First-principles data

With r2SCAN+rVV10, we obtain for the reaction O-Sn(NMe2)3* + H2O → O-Sn(NMe2)2(OH)* + HNMe2 (co-reactant's ligand exchange; following O-H* + Sn(NMe2)4 → O-Sn(NMe2)3* + HNMe2; the grafted Sn is bonded to one O and one OH of the surface) on hydroxylated (010) surface of β-Ga2O3 with terminal and bridging OH densities of 5.8 and 5.8 nm⁻², respectively (1.37 nm² cell) (remark: the reference surface relaxed to a lower form; the saddle may be that of another motion) a transition-state interatomic distance of the Sn–O bond made in the reaction of 2.30 Å, a transition-state interatomic distance of the H–O bond made in the reaction of 1.42 Å, a transition-state interatomic distance of the H–N bond made in the reaction of 2.56 Å, a TS bond length of the shorter of the two O–H bonds that are cleaved of 0.96 Å, a TS bond length of the longer of the two O–H bonds that are cleaved of 1.05 Å and a transition-state interatomic distance of the Ga–N bond broken in the reaction of 3.43 Å.